Computed values

Within rSCAN, cubic AuPtTi6 [Pm-3] is found to have a formation energy per atom of -0.54 eV atom⁻¹.
Within r²SCAN+rVV10, BeTe [Fm-3m] is found to have a formation energy per atom of 0.10 eV atom⁻¹.
Within r²SCAN+D3(BJ)-ATM, orthorhombic AuRbO2 [Cmcm] is found to have a formation energy per atom of -0.90 eV atom⁻¹.
Within LDA, cubic ZnPbCs2F6 [Fm-3m] is found to have a formation energy per atom of -2.71 eV atom⁻¹.
orthorhombic ordered Si0.5Ge0.5 [Pnnm] was studied in GGA-PBEsol, where its formation energy per atom equals 0.03 eV atom⁻¹.
Within MS-B86bl, orthorhombic ordered Sn0.25Si0.75 [Pmmn] is found to have a formation energy per atom of 0.12 eV atom⁻¹.
trigonal Sn2TaS2Se4 [P3m1] was studied in rev-vdW-DF2 (remark: doubtful: it includes the strain energy of another functional's geometry), where its formation energy per atom equals -0.53 eV atom⁻¹.
Within LDA, hexagonal Ga3NiCu2Zr3 [P-62m] (remark: doubtful: it includes the strain energy of another functional's geometry) is found to have a formation energy per atom of -0.57 eV atom⁻¹.
Within RPA@r²SCAN, rhombohedral SnTiZn2O6 [R3] is found to have a formation energy per atom of -2.19 eV atom⁻¹.
Within SCAN, cubic AlRh2Ta [Fm-3m] is found to have a formation energy per atom of -0.82 eV atom⁻¹.
monoclinic NbScO4 [P2_1/c] was studied in SevenNet-0+D3(BJ) (machine-learned potential), where its formation energy per atom equals -3.05 eV atom⁻¹.
HfZrS2Te2 [P3m1] was studied in optB88-vdW, where its formation energy per atom equals -1.36 eV atom⁻¹.
Within TM, PbInN [P4/nmm] is found to have a formation energy per atom of 0.45 eV atom⁻¹.
tetragonal Al2Pt4TiSc [P4/mmm] was studied in GGA-PBEsol, where its formation energy per atom equals -1.04 eV atom⁻¹.
orthorhombic PdZnTi4 [Cmmm] was studied in OFR2, where its formation energy per atom equals -0.32 eV atom⁻¹.
Within HSE06+D3(BJ), monoclinic As4Se3SCl4 [Cm] is found to have a formation energy per atom of -0.39 eV atom⁻¹.
Within rSCAN, hexagonal Ga2Sc [P6/mmm] (remark: doubtful: it includes the strain energy of another functional's geometry) is found to have a formation energy per atom of -0.62 eV atom⁻¹.
Cd2Sn2AsP2Sb [C2] was studied in SG4, where its formation energy per atom equals -0.01 eV atom⁻¹.
Within RPA@r²SCAN, tetragonal AlZnCuIr [I-4m2] is found to have a formation energy per atom of -0.40 eV atom⁻¹.
Within PET-MAD-S 1.6 (machine-learned potential), Hf2MoPd [P4/mmm] is found to have a formation energy per atom of -0.45 eV atom⁻¹.
Within LDA, cubic ordered LaSe0.75S0.25 [Pm-3m] is found to have a formation energy per atom of -2.10 eV atom⁻¹.
Within LDA, orthorhombic CGe2Si2 [Imm2] (remark: doubtful: it includes the strain energy of another functional's geometry) is found to have a formation energy per atom of 0.37 eV atom⁻¹.
Within HSE06, BaAuGa2Si [I4mm] is found to have a formation energy per atom of -0.50 eV atom⁻¹.
Within LDA, monoclinic GaCdCuS3 [Cm] (remark: doubtful: it includes the strain energy of another functional's geometry) is found to have a formation energy per atom of -0.65 eV atom⁻¹.
hexagonal ordered Ga0.5Al0.5Se [P-6m2] was studied in r²SCAN+D3(BJ), where its formation energy per atom equals -0.75 eV atom⁻¹.
tetragonal AlW [P4/nmm] was studied in r²SCAN+D3(BJ)-ATM, where its formation energy per atom equals -0.12 eV atom⁻¹.
Within RPA@r²SCAN, orthorhombic Ru2Ge [Immm] is found to have a formation energy per atom of 0.07 eV atom⁻¹.
Within r²SCAN, orthorhombic MoRuCN [Amm2] is found to have a formation energy per atom of 0.10 eV atom⁻¹.
Within r²SCAN, orthorhombic ordered In0.4Ga0.6As [Imm2] is found to have a formation energy per atom of -0.41 eV atom⁻¹.
Within r²SCAN, monoclinic Te3SeO8 [C2] is found to have a formation energy per atom of -0.95 eV atom⁻¹.
Within GGA-PBEsol, orthorhombic CoFeB2 [Imm2] is found to have a formation energy per atom of -0.26 eV atom⁻¹.
monoclinic Li2KPO3S [Cm] was studied in LDA (remark: doubtful: it includes the strain energy of another functional's geometry), where its formation energy per atom equals -2.22 eV atom⁻¹.